InGaAsSb in Pmm2, +0.75% biaxial strain in the (010) plane by r2SCAN => E(ε) − E(0) 1.073 meV/atom, mean in-plane normal stress in the tension-positive convention 0.820 GPa
Sn3Ge3SeS2Te3 in Cm, #8 by rVV10 => V/N 28.4 A^3/atom
HPTe3 in R-3, #148 by PET-OMat-S (machine-learned potential) (remark: without LO-TO splitting) => maximum zone-center phonon frequency (no LO-TO splitting) 669 cm⁻¹
Cd4S2SeTe in Cm by PBEsol => calculated band gap 0.38 eV